transition-state theory on PBEsol with r2SCAN+rVV10's prefactor gives a Ti adatom on Pt(111) (remark: the same calculation in r2SCAN+rVV10 missed its lab check on barriers) a single-path hopping rate in the most favourable direction at 25 °C of 1.5e+08 s⁻¹, a single-path hopping rate in the most favourable direction at 100 °C of 1.2e+09 s⁻¹, a single-path hopping rate in the most favourable direction at 250 °C of 1.2e+10 s⁻¹ and a single-path hopping rate in the most favourable direction at 400 °C of 4.4e+10 s⁻¹.
DFT (PBEsol) predicts that antipolar orthorhombic (Pbca) HfO2 with Y on 12.5% of the cation sites and Ta on 12.5% of the cation sites (stress-free, one quasi-random Hf24Y4Ta4O64 cell) (remark: not checked against measurements) has a ΔE relative to the polar Pca2_1 phase of -13.3 meV per formula unit.
PBE0-D3(BJ) gives gaseous Ru(mmp)3 (mmp: 1-methoxy-2-methyl-2-propoxo) a smallest Ru-O interatomic distance, central atom to ligand of 1.933 angstrom, an upper end of the range of central Ru to ligand O distances of 2.219 angstrom, a q(Ru) of the central atom, IAO of 1.15 e and a Bader charge of the central Ru atom of 1.55 e.
r2SCAN meta-GGA gives the N_O defect in monoclinic HfO2 (on the O site with 3 Hf neighbours at a mean 2.08 Å, net spin 1 μB at charge +2 and 0 μB at charge +1, in a metastable form at charge +1) (remark: it has rearranged away from the named sites; one charge is never the lowest (negative U)) a ΔQ (+2/+1) of 4.78 amu^½ Å and a max. atomic displacement, +2/+1 of 0.46 angstrom.
PBE0-D3(BJ)/SMD//B3LYP-D4 predicts that the aqueous reaction SiF3-NH2 + HF2⁻ (Si–N scission, SiN_x cluster model) (3 further explicit waters, etchant at 1 mol/L, associative path) (remark: this method missed its lab check) has a Gibbs free energy of association of the separated reactants into the reactant complex at 25 °C of 29.1 kJ mol⁻¹, a G_rel of the 1st intermediate (adduct, T = 25 °C, referenced to separated reactants) of -18.5 kJ mol⁻¹, a Gibbs free energy of TS2 (2 H transfers) relative to the separated reactants at 25 °C of -12.3 kJ mol⁻¹, a G_rel of intermediate 2 (adduct, 25 °C, reference: reactants at infinite separation) of -41.5 kJ mol⁻¹, a ΔG(isolated reactants → TS3) at 25 °C with the Si-O bond forming in TS3 of -27.7 kJ mol⁻¹ and a relative Gibbs energy of intermediate 3 (adduct, 25 °C, separated reactants = 0) of -70.4 kJ mol⁻¹.
transition-state theory on r2SCAN+rVV10 gives MoOCl4 adsorbed on amorphous SiO2 with 4.1 OH per nm² (1.45 nm² cell) (remark: not checked against measurements; one patch of a glass that a learned potential made; the slab has a lower form) an Arrhenius parameter E_a of molecular desorption at 250 °C of 0.86 eV, a lg(A/s⁻¹) for desorption of the undissociated molecule, T = 250 °C of 17.4, a decadic logarithm of the molecular desorption rate constant in s⁻¹ at 150 °C of 7.2, a decadic logarithm of the molecular desorption rate constant in s⁻¹ at 250 °C of 9.2, a decadic logarithm of the molecular desorption rate constant in s⁻¹ at 350 °C of 10.5 and a decadic logarithm of the molecular desorption rate constant in s⁻¹ at 450 °C of 11.4.
scalar-relativistic PBE0 predicts that a free pair of neutral aluminum and silicon atoms (lowest electronic state found, head-on collision, by centre-of-mass energy) (remark: not checked against measurements) has a closest-approach distance at 1 eV of 1.765 angstrom, a closest-approach distance at 3 eV of 1.653 angstrom, a closest-approach distance at 10 eV of 1.434 angstrom, a closest-approach distance at 30 eV of 1.142 angstrom, a closest-approach distance at 100 eV of 0.822 angstrom and a closest-approach distance at 300 eV of 0.599 angstrom.
PBEsol on r2SCAN+rVV10 geometries gives anatase TiO2 with 2 N for O and 1 O vacancy in 8 formula units (lowest arrangement found, stress-free, space group C2/m, the ideal anatase cell's axes a ≤ b) (remark: this method missed its lab check) an ion-clamped dielectric constant in the a direction of 6.34, an electronic dielectric constant ε_∞ along b of 6.40 and an ε_∞ along c of 6.35.